First-principles data

1. BaTb2PdO5 (P4/mbm): r2SCAN bulk modulus 148 GPa
2. VPd9Sn2 (P4/mmm): r2SCAN tin 5p occupation number per atom 2.4, Sn 5p-band center vs. EF (occupied states) -4.46 eV